## SiGe (F-43m) with Se on 3.12% of the Ge sites (7.3×10²⁰ cm⁻³), ordered alloy, periodic array of neutral dopants, at the undoped r2SCAN lattice, no spin-orbit coupling
r2SCAN results
remark: not checked against measurements; its carriers are neither clearly free nor bound; the conduction band edge is ill-defined
ΔEC on doping, lowest sublevel of the split edge: -0.251 eV
spectral weight of the lowest level formed by splitting of the conduction band edge Ec: 53 %
dopant-induced shift of the second-lowest CBM sublevel: 0.017 eV
spectral weight of the second-lowest level of the split conduction band edge: 19 %
energy shift upon doping of the third-lowest level of the split conduction band minimum: 0.259 eV
spectral weight of the third-lowest split conduction-band-edge level: 27 %

## Si:Ti (Fd-3m, [Ti] = 3.9×10²⁰ cm⁻³, 0.781% of Si sites), periodic array of neutral dopants, at the undoped r2SCAN lattice, no spin-orbit coupling
LAK on r²SCAN geometries results
remark: not checked against measurements
ΔEC on doping, lowest sublevel of the split edge: -0.114 eV
spectral weight of the lowest level formed by splitting of the conduction band edge Ec: 52 %
dopant-induced shift of the second-lowest CBM sublevel: 0.109 eV
spectral weight of the second-lowest level of the split conduction band edge: 30 %
energy shift upon doping of the third-lowest level of the split conduction band minimum: 0.211 eV
spectral weight of the third-lowest split conduction-band-edge level: 13 %

## heavily selenium-doped silicon (Fd-3m, 3.12% of sites substituted, 1.5×10²¹ cm⁻³), periodic array of neutral dopants, at the undoped r2SCAN lattice, no spin-orbit coupling
LAK on r²SCAN geometries results
remark: not checked against measurements; its carriers are neither clearly free nor bound; the conduction band edge is ill-defined
ΔEC on doping, lowest sublevel of the split edge: -0.389 eV
spectral weight of the lowest level formed by splitting of the conduction band edge Ec: 57 %
dopant-induced shift of the second-lowest CBM sublevel: 0.196 eV
spectral weight of the second-lowest level of the split conduction band edge: 38 %

## GaAlAs2 (P-4m2) with Mg on 6.25% of the Ga sites (6.8×10²⁰ cm⁻³), ordered alloy, periodic array of neutral dopants, at the undoped r2SCAN lattice, no spin-orbit coupling
TASK on r²SCAN geometries results
remark: not checked against measurements
ΔEC on doping, lowest sublevel of the split edge: 0.036 eV
spectral weight of the lowest level formed by splitting of the conduction band edge Ec: 49 %
dopant-induced shift of the second-lowest CBM sublevel: 0.099 eV
spectral weight of the second-lowest level of the split conduction band edge: 29 %
energy shift upon doping of the third-lowest level of the split conduction band minimum: 0.602 eV
spectral weight of the third-lowest split conduction-band-edge level: 10 %

## O-doped GaP (F-43m, 6.25% of P sites substituted, 1.5×10²¹ cm⁻³), periodic array of neutral dopants, at the undoped r2SCAN lattice, no spin-orbit coupling
HSE06 on r²SCAN geometries results
remark: not checked against measurements
ΔE on doping of the lowest split CBM level (minority spin): -0.788 eV
minority-spin spectral weight of the lowest CBM sublevel: 10 %
minority-spin CB edge shift (doped − undoped), second-lowest split level: 0.115 eV
minority-spin spectral weight of the second-lowest level of the split conduction band edge: 82 %

## 3C-SiC crystal (F-43m) with 1.5×10²¹ sulfur atoms per cubic centimeter incorporated on 3.12% of its carbon sites, periodic array of neutral dopants, at the undoped r2SCAN lattice, no spin-orbit coupling
HSE06 on r²SCAN geometries results
remark: not checked against measurements
ΔEC on doping, lowest sublevel of the split edge: -0.678 eV
spectral weight of the lowest level formed by splitting of the conduction band edge Ec: 33 %
dopant-induced shift of the second-lowest CBM sublevel: -0.033 eV
spectral weight of the second-lowest level of the split conduction band edge: 66 %

## MgZnO2 (Pmc21) with Hf on 12.5% of the Mg sites (2.6×10²¹ cm⁻³), ordered alloy, periodic array of neutral dopants, at the undoped r2SCAN lattice, site symmetry m, no spin-orbit coupling
LAK on r²SCAN geometries results
remark: not checked against measurements; the host is distorted throughout the cell; the conduction band edge is ill-defined
ΔEC on doping, lowest sublevel of the split edge: -0.718 eV
spectral weight of the lowest level formed by splitting of the conduction band edge Ec: 75 %
dopant-induced shift of the second-lowest CBM sublevel: 1.416 eV
spectral weight of the second-lowest level of the split conduction band edge: 20 %